Simulation summary

crystal & space group & functional & result \\
\hline
Fe$_{4}$CoAl$_{5}$ & No. 123 & N12 & density of states within about 0.2 eV of the Fermi energy 0.970 states/eV per atom; spin polarization ratio near the Fermi energy -62.81 %; largest on-site spin moment 0.614 Bohr magnetons \\
RbRhS$_{2}$ & No. 166 & PET-OMat-S (machine-learned potential) & cell volume per atom 21.4 A^3/atom \\